DFT results

Formula, Symmetry, System, Theory, Highest phonon energy [meV]
Y₂Ga₂Te (yttrium gallium telluride), "R3̄m, No. 166", -, DFT-r2SCAN, 31
MgPdAgIn intermetallic, "F4̄3m, No. 216", -, DFT-r2SCAN, 30
Hf₂S (hafnium sulfide), "P3̄m1, No. 164", -, DFT-r2SCAN, 43
ordered In₀.₅Al₀.₅N, "Pmc2₁, No. 26", hole carriers, PBEsol on HSE06 bands + SOC, 100
Ni4GeSi3, P21/m, -, DFT-PBEsol, 50
TiTe2, R-3m, -, DFT-r2SCAN, 34
SrSn intermetallic, "Cmcm, No. 63", -, PBEsol + SOC, 19
Mg₂Si (magnesium silicide), "Pnma, No. 62", -, DFT-r2SCAN, 44
Ca₂MgPt₂ intermetallic, "Immm, No. 71", -, DFT-r2SCAN, 40
Zr₆N₅ (zirconium nitride), "C2/m, No. 12", -, DFT-r2SCAN, 67
Sc₆Te₂S, "C2/m, No. 12", -, PBEsol + SOC, 48
LaPdSb₂ (lanthanum palladium antimonide), "P4/nmm, No. 129", -, DFT-r2SCAN, 21
LiLaSn2, Cmcm, -, PBEsol + SOC, 61
TiNbP (titanium niobium phosphide), "Pnma, No. 62", -, DFT-r2SCAN, 57
B27 TiSi, -, -, DFT-r2SCAN, 58
Ti₃TaN₄ (titanium tantalum nitride), "Pm3̄m, No. 221", -, PBEsol + SOC, 83
TiW3, Fm-3m, -, PBEsol + SOC, 38
Ca₂Pd₂Ge (calcium palladium germanide), "Fdd2, No. 43", -, DFT-r2SCAN, 31
TaW₃ intermetallic, "Immm, No. 71", -, PBEsol + SOC, 27
YPt₄Au intermetallic, "F4̄3m, No. 216", -, PBEsol + SOC, 32
CsCl-type TmCd, Pm-3m, -, DFT-r2SCAN, 16
Ti6Ni7Al16, Fm-3m, -, DFT-r2SCAN, 54
BaRh₂P₂ (barium rhodium phosphide), "I4/mmm, No. 139", -, DFT-r2SCAN, 46
TiSb₂ (titanium antimonide), "I4/mcm, No. 140", -, PBEsol + SOC, 36
SrPtGe (strontium platinum germanide), "P2₁3, No. 198", -, DFT-r2SCAN, 31
PtSbS, "P2₁3, No. 198", -, DFT-r2SCAN, 36
Zr₆GaBi₂ intermetallic, "P6̄2m, No. 189", -, PBEsol + SOC, 36
Heusler ScCu₂Ga, -, -, DFT-r2SCAN, 34
ordered Mg₀.₇₅Zn₀.₂₅Zr₃, "P4/mmm, No. 123", -, DFT-r2SCAN, 33
ErPtSn intermetallic, "P6̄2m, No. 189", -, DFT-r2SCAN, 23
ScRhSi (scandium rhodium silicide), "Pnma, No. 62", -, DFT-r2SCAN, 50
DyAl₂ intermetallic, "Fd3̄m, No. 227", -, DFT-r2SCAN, 49